At the r²SCAN level, Mg2ScAlO5 (space group R3m) shows a D_calc of 3.37 g/cm^3, an energy relative to the most stable decomposition products of 59 meV atom⁻¹ and a cohesive energy of 6.07 eV/atom.
According to r2SCANh, PtIn14Ge6S28 (space group P-1) has an average volume per atom of 23.2 Å³ per atom.
According to HSE, barium silver phosphide (BaAgP) (space group P63/mmc) has a computed direct gap Eg^dir of 1.18 eV and a bandgap calculated with spin–orbit coupling (SOC) of 0.74 eV.
At the the study of a defect (r2SCAN, against HSE06's band edges) level, Ni on Cu's site in chalcopyrite CuAlS2 (space group I-42d) shows an E_f(defect) at EF = (EV + EC)/2 for the most favorable chemical potentials of 0.36 eV.
At the r²SCAN level, intermetallic NbNi6Al (space group Pm-3m) shows a magnetic moment per atom of 0.00 μB per atom.
At the r²SCAN level, Lu7As3Se6 (space group P-31m) shows a bulk elastic modulus of 58 GPa.
According to band alignment (HSE06, as a correction to r2SCAN+rVV10), the (11-20) surface of SiC (space group R3m) has an energy difference EC − E(H⁺/H₂) at pH 7 (HSE06, vacuum scale) of 0.62 eV, a HSE06 driving force for water oxidation at pH 7 of 1.02 eV and a limiting overpotential available for splitting neutral water on the most stable crystal face at the HSE06 level of 0.62 eV.
At the HSE level, copper tantalum oxide (Cu2Ta4O11) (space group C2/c) shows a formation energy from the elements of -2.49 eV/atom.
According to r2SCANh, MgPdTeO6 (space group P312) has a formation energy from the elements of -1.32 eV/atom.
At the r²SCAN level, rubidium hafnium tantalum nitride (RbHf4Ta2N9) (space group C2/m) shows a magnetic moment per atom of 0.00 μB per atom.
According to r²SCAN, the (111) surface of Zr4NbGe3 (space group I4/mcm) has a surface energy γ of 1.89 J/m².
At the r²SCAN level, Hf2ZrCN2 (space group P4/nmm) shows an average volume per atom of 12.1 Å³ per atom.